r2SCAN+rVV10 gives the removal of one surface atom as H2O(g) on wurtzite ZnO(101̄0) (initially clean) at a coverage of 4.5 HCl/nm² (1.34 nm² cell) (remark: not checked against measurements; an upper bound) an E_removal (easiest site found, any ligands from the surface) of 2.12 eV.
ωB97M-V/SMD//B3LYP-D4 predicts that aqueous B(OH)2-NHSiH3 (before any attack on the bond shown by the dash) has a B-N Wiberg bond order (bond to the leaving group) of 1.04, an IAO partial charge of the central B of 0.92 e, an IAO charge on the leaving N of -1.04 e, an E(HOMO) of -9.938 eV and an orbital energy of the possibly diffuse LUMO of 0.649 eV.
r2SCAN-D4/SMD//B3LYP-D4 predicts that Ge-Si bond breaking by F⁻(aq) in SiGe modeled as a GeH(SiH₃)F-SiH₃ cluster (3 further explicit waters, etchant at 1 mol/L, an alternative to the lowest path found, direct path with no adduct) (remark: this method missed its lab check; rough, as a constrained structure stands in for a saddle; ωB97M-V's barriers for Ge and SiGe are far above those from measured etch rates) has a Gibbs free energy of activation ΔG‡ at 25 °C for the greatest climb from the reactants or any previously reached minimum of 136.8 kJ/mol.
scalar-relativistic r2SCAN predicts that an isolated pair of neutral Al and Ni atoms (lowest electronic state found, relative to the separate atoms) (remark: not checked against measurements) has a potential energy of interaction with the atoms 0.2 Å apart of 6965.2 eV, a potential energy of interaction with the atoms 0.25 Å apart of 4441.3 eV, a potential energy of interaction with the atoms 0.3 Å apart of 2901.5 eV, a potential energy of interaction with the atoms 0.35 Å apart of 1956.7 eV, a potential energy of interaction with the atoms 0.4 Å apart of 1365.5 eV and a potential energy of interaction with the atoms 0.45 Å apart of 979.0 eV.
PBE0-D3(BJ)//ωB97X-D3(BJ) gives the gas-phase ion-pair formation e⁻ + BCl2(OEt) → BCl2⁻ + OEt⁺ (rearranged) + e⁻ (remark: not checked against measurements) a thermochemical reaction threshold ΔE(0 K) of 10.80 eV.
r2SCAN+rVV10 gives Ca-substituted Pbca Hf₀.₅Zr₀.₅O₂ (antipolar orthorhombic), Ca/(all cations) = 3.12%, compensating O vacancy site fraction = 1.56% (clamped to the polar phase's (001) plane at -2% biaxial strain, in its own lowest orientation, one quasi-random Zr16Hf15CaO63 cell) an average Bader charge per Ca atom of 1.58 e, an average Bader charge per Hf atom of 2.72 e, an average Bader charge per Zr atom of 2.69 e and an average Bader charge per O atom of -1.36 e.
optB88-vdW//rev-vdW-DF2 gives *CH₃N(C)CH₂CNCH₂ → *CH₃N(C)CH₂CNCH + *H over Co(0001) (remark: not checked against measurements) a ΔrE for separately adsorbed species of 0.08 eV.
r2SCAN on r2SCAN+rVV10 geometries predicts that an O atom (bonded to C, and to Ru of the surface; accepting an H bond from O) of intact adsorbed hexafluoroacetylacetone (enol) on bare Ru(0001) (coverage 0.99 per nm²) has an initial-state Bader charge of O (no core hole) of -1.08 e, a Bader charge of O with the core hole (hole charge included) of -0.71 e and an adsorbate's uptake of Bader electrons in response to core ionisation (overstates the charge transfer) of 0.71.
harmonic transition-state theory on RPBE//rev-vdW-DF2 gives the reaction Ir(hfac)(CO)2* → Ir(CF3C(O)CC(CF3)O)(CO)2* + H* on Ir(211) (hfac: hexafluoroacetylacetonate) a log10 kf(200 °C) in s⁻¹ of -3.2, a log10 kf(300 °C) in s⁻¹ of -0.2, a log10 kf(400 °C) in s⁻¹ of 1.8, a log10 of the reverse rate constant in s⁻¹ at 300 °C, per site at unit coverages of -2.4 and a log₁₀ of the surface reaction probability per collision from the gas phase at 300 °C of -4.0.
r2SCAN-D4/SMD//B3LYP-D4 with no outer waters predicts that the aqueous conversion of [Zn(C2H2N3)(H2O)5]⁺ (octahedral, singlet, ligand bound by 1 ring N) to [Zn(C2H2N3)(H2O)4]⁺ (trigonal bipyramidal, singlet, ligand bound by 1 ring N) (balanced by liquid water; ligand, in any protonation state: 1,2,4-triazole) (remark: not checked against measurements) has a standard-state Gibbs free energy change (25 °C) of 0.0 kJ/mol.
LDA gives polar orthorhombic ZrO₂ containing Si on 3.12% of cation sites and uncompensated V_O on 3.12% of O sites (stress-free, one quasi-random Zr31SiO62 cell, single domain, axis 1 the long one and 3 along the polarization as counted from fluorite) (remark: not checked against measurements) an e33 of -2.18 C m⁻², an e31 of -0.96 C m⁻², an e32 of -1.45 C m⁻², an e15 of -0.12 C m⁻² and an e24 of 0.84 C m⁻².
r2SCAN gives an O atom (bonded to 2 Ga and 1 Zn; 3.44 Å from the defect) at an O vacancy (charge +2; the missing O was bonded to 1 Ga and 2 Zn; nearest metals Ga at 1.8 Å, Zn at 2.1 Å, Zn at 2.2 Å, Ga at 3.2 Å and Zn at 3.5 Å) in amorphous Ga-Zn oxide (Ga:Zn = 1:1) (remark: not checked against measurements; a learned potential made the glass; without the cell's charged background, about 0.2 eV higher per unit of positive charge; with the core hole its sign may differ) an O 1s BE shift (initial state only) vs. mean O BE of the defect-free film of -0.40 eV and an O 1s binding energy shift without final-state effects, relative to the same atom in the absence of the defect of -0.01 eV.